crystal; system; method; remark; change in ionization potential relative to the bare film (from the bulk VBM, averaged over both surfaces) [eV]
a free-standing (100) film of 6 cation layers cut from polar orthorhombic (Pca21) HfO2; polar axis c, with 2 NH3 taken up on each face per 25 Å² cell; one-shot HSE06 on r2SCAN+rVV10 orbitals and geometries; "not checked against measurements; the bare film is only metastable; it may have no barrier to the lower form; sensitive to the arrangement of H; only metastable"; -3.78